Calculated properties

Co2Cu5Al (Pmm2, orthorhombic) by BEEF-vdW => density of states within about 0.4 eV of the Fermi level 0.765 states/eV per atom, spin polarisation near the Fermi level -53.23 %, largest spin moment on one atom 1.412 μB
FeRh2Pt (P4/mmm), neutral Fe-on-Pt antisite, 32-atom cell by r²SCAN+rVV10 => density of states within about 0.4 eV of the Fermi level 0.761 states/eV per atom, spin polarisation near the Fermi level 4.02 %, net spin moment of the cell 37.34 μB, largest spin moment on one atom 3.437 μB
PtAu7 (Fm-3m, cubic), neutral V_Pt, cell size N_atoms = 32 by HSE12s => density of states within about 0.4 eV of the Fermi level 0.234 states/eV per atom
SrHgSn (Cmc21, orthorhombic), La_Sr, 1 in every 8 substituted by DFT-HSE06 => density of states within about 0.4 eV of the Fermi level 0.291 states/eV per atom
Ti2TaNbC4 (Pmmm), neutral Ti vacancy, 32-atom cell by DFT-r2SCAN => density of states within about 0.4 eV of the Fermi level 0.243 states/eV per atom
Nb3Au (Pm-3n, cubic) by HISS => density of states within about 0.4 eV of the Fermi level 0.967 states/eV per atom
TaW2Mo3 (P4/mmm), neutral W vacancy, 24-atom cell by DFT-PBEsol => density of states within about 0.4 eV of the Fermi level 0.678 states/eV per atom
MoRu3Si2 (P4/mmm, tetragonal) by HSE12s => density of states within about 0.4 eV of the Fermi level 0.294 states/eV per atom
BaPdCuSb2 (P4/nmm), neutral C interstitial, 30-atom cell by DFT-HSE06 => density of states within about 0.4 eV of the Fermi level 0.337 states/eV per atom
Ti5MnRh6 (P2/m, monoclinic), neutral V_Rh (12-fold site), cell size N_atoms = 24 by DFT (LDA) => density of states within about 0.4 eV of the Fermi level 0.984 states/eV per atom, spin polarisation near the Fermi level -10.06 %, net spin moment of the cell 7.489 μB, largest spin moment on one atom 3.472 μB
VWSn (I4/mmm), Ta substituting for V, 1 in 10 by vdW-DF3-opt2 => density of states within about 0.4 eV of the Fermi level 0.836 states/eV per atom
δ′-Ti2N (I41/amd, tetragonal), vanadium on the Ti site, dopant: V, 5% by BLYP => density of states within about 0.4 eV of the Fermi level 0.532 states/eV per atom
NbRhNi2 (Pmmn, orthorhombic) by DFT-PBEsol => density of states within about 0.4 eV of the Fermi level 0.654 states/eV per atom
Ca4In2O (I41/amd, tetragonal) by r²SCAN+rVV10 => density of states within about 0.4 eV of the Fermi level 0.286 states/eV per atom
Mg3RhAl3Si2 (P31m, trigonal) by SCAN => density of states within about 0.4 eV of the Fermi level 0.314 states/eV per atom
Mg2Fe3P (R-3m, rhombohedral) by DFT (LDA) (remark: not the ground state) => density of states within about 0.4 eV of the Fermi level 0.848 states/eV per atom, spin polarisation near the Fermi level -39.53 %, largest spin moment on one atom 1.713 μB
HfTa2Si2 (P4/mbm, tetragonal) by DFT-PBEsol => density of states within about 0.4 eV of the Fermi level 0.296 states/eV per atom
WRu5Si4 (P4/mmm, tetragonal), Pd_Ru (8-fold site), dopant: Pd, 10% by DFT-PBEsol => density of states within about 0.4 eV of the Fermi level 0.360 states/eV per atom
Ta2Nb2C5 (Cm) by PBEsol+SOC => density of states within about 0.4 eV of the Fermi level 0.388 states/eV per atom
WMo3 (P2/m) by DFT-PBEsol => density of states within about 0.4 eV of the Fermi level 0.624 states/eV per atom
PtGaGe (F-43m) by r²SCAN+D3(BJ)-ATM+SOC => density of states within about 0.4 eV of the Fermi level 0.290 states/eV per atom
ZrTa2Pt2Se10 (P3m1, trigonal), neutral Cu_i, cell size N_atoms = 45 by vdW-DF2 => density of states within about 0.4 eV of the Fermi level 0.274 states/eV per atom
Ag6Cu (I4/mmm, tetragonal) by DFT-PBEsol => density of states within about 0.4 eV of the Fermi level 0.266 states/eV per atom
SrNi2Ge2 (Fmmm, orthorhombic) by SOGGA => density of states within about 0.4 eV of the Fermi level 0.655 states/eV per atom
Hf4NbC4N (R-3m, rhombohedral), vanadium on the Hf site (next to 6 C), 1 in every 16 substituted by DFT-r2SCAN => density of states within about 0.4 eV of the Fermi level 0.250 states/eV per atom
monoclinic Pt3Si by optPBE-vdW => density of states within about 0.4 eV of the Fermi level 0.333 states/eV per atom
Y6N5F (C2/m, monoclinic) by DFT-PBEsol => density of states within about 0.4 eV of the Fermi level 0.203 states/eV per atom, shear modulus (Hill average) 108.6 GPa, Young's modulus (Hill average) 263.0 GPa, Poisson's ratio (Hill average) 0.211, longitudinal speed of sound in a polycrystal 7.027 km/s, transverse speed of sound in a polycrystal 4.252 km/s
ZrCoSi (Pnma, orthorhombic), Ga_Si, 1 in every 8 substituted by DFT-PBEsol => density of states within about 0.4 eV of the Fermi level 0.711 states/eV per atom
PrLiIn5 (P4/mmm, tetragonal) by optPBE-vdW => density of states within about 0.4 eV of the Fermi level 0.932 states/eV per atom, spin polarisation near the Fermi level 53.11 %, largest spin moment on one atom 2.077 μB
CaAlF6 (Fm-3m, cubic) by DFT (LDA) => density of states within about 0.4 eV of the Fermi level 1.040 states/eV per atom
TaPd6Zn (P4/mmm, tetragonal) by r²SCAN+SOC => density of states within about 0.4 eV of the Fermi level 0.452 states/eV per atom
Fe3CoP4 (Pm, monoclinic), neutral V_P (site 3 of 4), cell size N_atoms = 32 by DFT-PBEsol => density of states within about 0.4 eV of the Fermi level 0.667 states/eV per atom, spin polarisation near the Fermi level -27.38 %, net spin moment of the cell 5.503 μB, largest spin moment on one atom 1.465 μB